Calculated properties

crystal & space group & system & theory & remark & result \\
\hline
MoRu$_3$Si$_2$ & P4/mmm, No. 123 & substitutional Pt impurity at the Ru site ($\mathrm{Pt_{Ru}}$) (13-fold site), on 1 of 12 sublattice sites & r²SCAN & - & unit cell dimension a 2.861 angstrom; c lattice constant 9.638 angstrom; doped-site bond distance d$_{avg}$, averaged over the 13 nearest neighbours 2.754 angstrom; volume change per atom 0.700 % \\
Hf$_4$ZnGeC$_2$ & P$\bar{6}$m2, No. 187 & substitutional Ti impurity at the Hf site ($\mathrm{Ti_{Hf}}$) (site 2 of 2), on 1 of 16 sublattice sites & PET-MAD-S 1.6 (machine-learned potential) & - & substitutional energy 0.11 eV \\
Ti2CSi & P63/mmc & Ga substituting for Si, 12.5% Ga & HSE06 & - & near-Fermi-level density of states (DOS, window half-width ≈ 0.4 eV) 0.289 states/eV per atom \\
MnIr$_3$ & P6$_3$/mmc, No. 194 & - & PBEsol+DMFT & not the ground state & largest long-lived d-shell local moment in the paramagnetic state 1.665 Bohr magnetons; largest equal-time local magnetic moment of any d shell 2.627 Bohr magnetons; quasiparticle mass enhancement factor m*/m$_b$ 2.107 \\